Computed values

1. tetragonal Al5Co4Mo in P4/mmm: PBEsol elastic tensor component C33 254.0 GPa, elastic tensor component C44 143.2 GPa, ν_VRH 0.288, speed of sound (longitudinal, polycrystalline) 7.004 km/s, polycrystalline transverse sound velocity 3.819 km/s, Debye temperature (elastic) 554.5 K
2. monoclinic Mn6Mo2Si3W in C2/m: r2SCAN E_form -0.1 eV atom⁻¹
3. Nb2TaIrO8 in Imm2: PBEsol+DMFT maximum PM-phase persistent d-shell moment 0.182 μB, largest equal-time local magnetic moment of any d shell 1.418 μB, quasiparticle mass renormalization 1.120
4. tetragonal AgIn2NaTe4 in I-42m: MN15 theoretical band gap Eg 1.9 eV